Computed values

first transition state in the aqueous oxidation of the Si-H bond of SiF3-H by H2SO5, 3 further explicit waters, etchant at 1 mol/L, its parts already together, multistep oxidation; at this point: Si-O forms and H transfer
functional: ωB97M-V/SMD//B3LYP-D4
Wiberg bond index of the Si–H bond to the leaving group: 0.84
net atomic charge of the silicon centre from intrinsic atomic orbitals: 1.79 e
IAO-derived partial atomic charge on the H being displaced: -0.22 e
Wiberg index of the developing Si···O bond: 0.35

second transition state in the aqueous cleavage of the Si-H bond of Si(OH)3-H by OH⁻ with N(CH3)4⁺, 3 further explicit waters, etchant at 1 mol/L, its parts already together, associative path; at this point: Si-H breaks and H transfer
functional: ωB97M-V/SMD//B3LYP-D4
Wiberg bond index of the Si–H bond to the leaving group: 0.22
net atomic charge of the silicon centre from intrinsic atomic orbitals: 1.84 e
IAO-derived partial atomic charge on the H being displaced: -0.55 e

second transition state in the aqueous cleavage of the Si-H bond of SiH-H on an edge of a ten-atom cage cut from silicon and capped with H, as on a (100) face (a cluster model of silicon) by OH⁻ with N(CH3)4⁺, 3 further explicit waters, etchant at 1 mol/L, its parts already together, associative path; at this point: Si-H breaks
functional: ωB97M-V/SMD//B3LYP-D4
Wiberg bond index of the Si–H bond to the leaving group: 0.14
net atomic charge of the silicon centre from intrinsic atomic orbitals: 0.69 e
IAO-derived partial atomic charge on the H being displaced: -0.47 e

transition state in the aqueous oxidation of the Si-H bond of SiH(CH3)2-H (a cluster model of hydrogen-rich SiC or SiCO) by H2O2, 3 further explicit waters, etchant at 1 mol/L, one-step oxidation; at this point: Si-O forms, H-O forms, Si-H breaks and O-O breaks
functional: ωB97M-V/SMD//B3LYP-D4
Wiberg bond index of the Si–H bond to the leaving group: 0.72
net atomic charge of the silicon centre from intrinsic atomic orbitals: 1.12 e
IAO-derived partial atomic charge on the H being displaced: -0.16 e
Wiberg index of the developing Si···O bond: 0.36

second transition state in the aqueous cleavage of the Si-H bond of Si(OSiH3)2(SiH3)-H (a cluster model of silicon's native oxide) by NH2O⁻, 3 further explicit waters, etchant at 1 mol/L, associative path; at this point: Si-H breaks and H transfer
functional: ωB97M-V/SMD//B3LYP-D4
Wiberg bond index of the Si–H bond to the leaving group: 0.09
net atomic charge of the silicon centre from intrinsic atomic orbitals: 1.48 e
IAO-derived partial atomic charge on the H being displaced: -0.38 e

transition state in the aqueous cleavage of the Si-H bond of SiH(CH3)2-H (a cluster model of hydrogen-rich SiC or SiCO) by HF2⁻, 3 further explicit waters, etchant at 1 mol/L, direct path with no adduct; at this point: Si-F forms, Si-H breaks and H transfer
functional: ωB97M-V/SMD//B3LYP-D4
Wiberg bond index of the Si–H bond to the leaving group: 0.27
net atomic charge of the silicon centre from intrinsic atomic orbitals: 1.30 e
IAO-derived partial atomic charge on the H being displaced: -0.26 e
Wiberg index of the developing Si···F bond: 0.42